Computed values

DFT-r2SCAN predicts that trigonal Mg<sub>7</sub>Ag<sub>2</sub> in P-3m1 has a R(450 nm) of 86 %, a R(550 nm) of 84 %, a R(633 nm) of 84 % and a R(650 nm) of 84 %. DFT-r2SCAN predicts that Zr4InC2 in R-3m has a closest Zr–C contact distance of 2.28 Å and a closest Zr–In contact distance of 3.19 Å. r2SCAN+rVV10 predicts that triclinic C<sub>10</sub>H<sub>14</sub>Cu<sub>2</sub>N<sub>4</sub>O<sub>8</sub> in P-1 has a mean atoms-in-molecules (AIM) basin volume for Cu of 11.8 Å3, a mean atoms-in-molecules (AIM) basin volume for C of 8.6 Å3, a mean atoms-in-molecules (AIM) basin volume for O of 16.1 Å3, a mean atoms-in-molecules (AIM) basin volume for N of 11.8 Å3 and a mean atoms-in-molecules (AIM) basin volume for H of 3.5 Å3. DFT-r2SCAN predicts that cubic ScMgNiRh in F-43m has a n(Sc 3d) per atom summed over filled states of 1.9, an occupied Sc 3d band center relative to the Fermi level of -2.50 eV, a n(Ni 3d) per atom summed over filled states of 9.0, an occupied Ni 3d band center relative to the Fermi level of -1.97 eV, a n(Rh 4d) per atom summed over filled states of 8.6 and an occupied Rh 4d band center relative to the Fermi level of -2.70 eV.